Simulation summary

Task: estimate the transition-state theory on optB88-vdW//r²SCAN+rVV10 result for MoO2Cl2 adsorbed on TiN(111) fully covered by F atoms sitting where the next N layer would be (lateral cell area 0.93 nm², under 10 Pa of gas) (remark: not checked against measurements; includes a rearrangement of the surface).
Answer: log10(equilibrium coverage) of the molecularly adsorbed species at 250 °C, as a fraction of sites and with reactions neglected -11.7

Q: What does transition-state theory on r²SCAN+rVV10 give for H2O adsorbed on a full inhibitor layer of butanoic acid (bound by nPrCOOH + OH* → C4H7O2* + H2O; 5.0 per nm²) on amorphous HfO2 with 6.7×10¹⁴ OH/cm² (lateral cell area 1.19 nm², under 10 Pa of gas) (remark: this method missed its lab check on layers' densities and losses; one patch of a glass that a learned potential made)?
A: The log10(equilibrium coverage) of the molecularly adsorbed species at 250 °C, as a fraction of sites and with reactions neglected is -4.4.